YIr2Si2 [P4/nmm] by r2SCAN => compression modulus 194 GPa
Hf1 N1 Ta2 [#129] by r2SCAN => compression modulus 225 GPa